DFT results

Al3CuNiPt (space group Pmm2, No. 25), pressure: 7.5 GPa / r²SCAN / longest distance from Al to its first shell of neighbours: 2.908 Å / change in volume: -5.240 %
MnPb4 (space group Fmmm, No. 69), under biaxial strain of +2% in the (001) plane / r²SCAN (remark: not the ground state) / volume: 30.7 Å³/atom
Au4Bi4Sr (space group I4/m, No. 87) / SOGGA (remark: doubtful: it includes the strain energy of another functional's geometry) / formation energy: -0.21 eV/atom
Mn2Fe5Co3 (space group P2/m) / MEAM (force field) / shear modulus (Hill average): 63.63 GPa / Young's modulus (Hill average): 172.0 GPa / Poisson's ratio (Hill average): 0.351 / longitudinal speed of sound in a polycrystal: 5.888 km/s / transverse speed of sound in a polycrystal: 2.818 km/s / elastic Debye temperature: 415.3 K
YBr3 (space group R-3) / HSE06+D3 / volume: 36.4 Å³/atom
ordered BaSn0.25Ge0.75O3 (space group P1, No. 1), under biaxial strain of -1% in the (001) plane / HSE / computed band gap: 4.68 eV
PbZrO3 (space group Amm2) / r²SCAN / computed smallest direct gap: 3.353 eV
Ag3NbSe2Te2 (space group Fmm2, No. 42), lattice parameters set to K3NbSe2Te2 values / GGA-PBEsol / hole mass (harmonic mean over directions): 0.706 m_e
ordered Mg0.25Hg0.75Se0.5Te0.5 (space group Cmmm, No. 65) / optB88-vdW / density of states within about 0.2 eV of the Fermi level: 0.387 states/eV per atom
LaSnSbO6 (space group P-31c) / HSE / volume: 14.2 Å³/atom
Cu4LiPt7 (space group Pmm2, No. 25) / SevenNet-0 (machine-learned potential) / bulk modulus: 162 GPa
Mn7Os (space group I4/mmm, No. 139) / SevenNet-0 (machine-learned potential) / volume: 11.2 Å³/atom
BaFGeSc (space group P4/nmm, No. 129), lattice parameters set to BaAlGeF values / r²SCAN / mean distance to the nearest neighbour: 2.630 Å / mean distance from the Sc site to its 4 nearest neighbours: 2.673 Å
ordered Al0.5In0.5B4P3Sb2 (space group Pm, No. 6), [010] axis strained uniaxially by -1% / M06-SX / computed smallest direct gap: 0.803 eV
AlBaInPo4 (space group P422, No. 89) / LDA (remark: doubtful: it includes the strain energy of another functional's geometry) / formation energy: -0.58 eV/atom
AuSb2Si4 (space group C2/m, No. 12) / optB88-vdW / density of states within about 0.2 eV of the Fermi level: 0.315 states/eV per atom